First-principles data

[DFT (PBEsol)] Fr2SeS2 in Cmc21, #36: effective mass of electrons = 0.57 m_0
[DFT (PBEsol)] FrInSe2 in R-3m, #166: bulk modulus K = 38 GPa
[PET-OMat-S+D3(BJ) (machine-learned potential)] GaAl4N5 in Imm2, #44: mean atomic volume = 10.6 A^3/atom
[r2SCAN meta-GGA] PtIrAl2 in I-4m2, #119: resistivity–mean free path product in the basal plane = 10.82 10⁻¹⁶ Ω m², ρ_0λ along c = 12.16 10⁻¹⁶ Ω m²